Simulation summary

HSE06 hybrid DFT predicts that the (100) surface of Hf2RuSi2 (space group P4/mbm) (18.8 Å film) has a calculated band gap of 0.00 eV.

rMGGAC predicts that tetragonal B2CSe (space group I-42d) has a calculated band gap of 1.41 eV.

PBEsol+U gives rhombohedral Mg2PbMnO6 (space group R3) a calculated band gap of 1.41 eV.

r2SCAN meta-GGA gives rhombohedral InGa4N2As3 (space group R3m) a calculated band gap of 0.00 eV.

WC predicts that the (100) surface of SrLaAgSe3 (space group P21/m) (7.6 Å film) has a calculated band gap of 1.30 eV.

HSE06 hybrid DFT gives the (001) orthorhombic BaPtAl2 surface (space group Cmcm) (14.6 Å thick film) a calculated band gap of 0.00 eV.

r²SCAN+rVV10 predicts that the (100) tetragonal YCuBC surface (space group P4/nmm) (5.3 Å thick film) has a calculated band gap of 0.00 eV.

HSE12s predicts that the (001) tetragonal MgY2Se3 surface (space group I4/mmm) (8.6 Å thick film) has a calculated band gap of 0.00 eV.

HSE06 hybrid DFT gives the (110) tetragonal Pd2Ag2Al surface (space group I4/mmm) (4.1 Å thick film) a calculated band gap of 0.00 eV.

optPBE-vdW gives tetragonal niobium tetrafluoride (space group I4/mmm) a calculated band gap of 0.00 eV.

HSE12 predicts that tetragonal Cs2PtF4Cl2 (space group I4/mmm) has a calculated band gap of 4.27 eV.

DFT (PBEsol) gives the (11-20) surface of Ti3Pt2NiSi3 (space group P3m1) (4.1 Å film) a calculated band gap of 0.00 eV.